First-principles data

Calculations on the gas-phase insertion MoHCp(CO)3 + SiCl2 → Mo(SiHCl2)Cp(CO)3 with ωB97M-V//ωB97X-D3(BJ) (remark: this method missed its lab check on transition metals' reaction enthalpies) yield an enthalpy of reaction at 298 K of -192.4 kJ/mol, a Gibbs free energy of reaction at 100 °C and 1 bar of -122.1 kJ/mol, a Gibbs free energy of reaction at 200 °C and 1 bar of -102.6 kJ/mol, a Gibbs free energy of reaction at 300 °C and 1 bar of -83.2 kJ/mol and a Gibbs free energy of reaction at 400 °C and 1 bar of -63.8 kJ/mol.